Calculated properties

Within LAK on r²SCAN geometries, an In atom (bonded to 5 O; 3.06 Å from the defect) at interstitial H (charge -1; as H on metal; nearest metals Ga at 1.6 Å, Ga at 2.0 Å, Ga at 2.9 Å, Ga at 3.0 Å and In at 3.1 Å) in a-In-Ga-O (cation ratio In:Ga = 1:2) (remark: such values missed their lab check, which had only other elements; a learned potential made the glass; usually not the lowest form at this charge) is found to have a C_Q(¹¹⁵In) of -147 MHz.
Within DFT-r2SCAN, an In atom (bonded to 4 O; to 5 O without the defect; 1.85 Å from the defect) at an O vacancy with one H 2.6 Å away (charge -1; as H on metal; the missing O was bonded to 2 In and 1 Zn; the metals nearest to the vacant site are Zn at 1.7 Å, In at 1.7 Å, In at 1.9 Å, In at 3.2 Å and Zn at 3.7 Å) in a-In-Zn-O (cation ratio In:Zn = 1:2) (remark: such values missed their lab check, which had only other elements; a learned potential made the glass; metals trap two of the electrons, and in HSE06 such forms are almost never as stable as charge +1) is found to have a C_Q(¹¹⁵In) of -130 MHz and a η_Q of 0.48.
An In atom (bonded to 6 O at 2.15 to 2.30 Å) in amorphous In-Ga-Zn oxide (In:Ga:Zn = 2:1:3) (defect-free, quenched sample 4) was studied in HSE06 on r²SCAN geometries (remark: such values missed their lab check, which had only other elements; a learned potential made the glass), where its C_Q(¹¹⁵In) equals 169 MHz.
Within HSE06 on r²SCAN geometries, an In atom (bonded to 4 O; 3.82 Å from the defect) at an O vacancy (charge 0; the missing O was bonded to 1 In, 1 Ga and 1 Zn; nearest metals Ga at 1.7 Å, Zn at 1.8 Å, Zn at 2.6 Å, In at 2.9 Å and Ga at 3.7 Å) in amorphous oxide with a metal composition of In:Ga:Zn = 2:1:2 (remark: such values missed their lab check, which had only other elements; a learned potential made the glass) is found to have a C_Q(¹¹⁵In) of 224 MHz.